Calculated properties

(001)-oriented PbF2 surface [P41212, tetragonal], d_slab = 10.0 Å / r²SCAN / calculated smallest direct gap 4.511 eV; vs measured: bulk PbF2 (cubic, Fm-3m): band gap = 5.0 eV
TaWO4 [P-421m, tetragonal], neutral Vac_W, 24-site supercell / r²SCAN / density of states within about 0.4 eV of the Fermi level 0.290 states/eV per atom
(010)-oriented CoFeB surface [Pbcm, orthorhombic], d_slab = 5.0 Å / PBE / surface energy 3.09 J/m2
(100)-oriented NiPtMo surface [Imm2, orthorhombic], d_slab = 5.4 Å / LDA (remark: doubtful: it includes the strain energy of another functional's geometry) / surface energy 3.01 J/m2
GaAlO3 [Cm, monoclinic] / PBEsol / volume 10.0 Å³/atom
B6P5N [Cm, monoclinic], S_P (site 3 of 3), 6.67% S substitution / PBEsol / calculated widest gap near the Fermi level 0.969 eV / calculated gap between filled and empty levels 0.000 eV
InBi [F-43m], (110) surface, 19.3 Å film / PET-OMat-S (machine-learned potential) / surface energy 0.24 J/m2
ZnAl2Se2Te2 [C2] / PBEsol / bulk modulus 38 GPa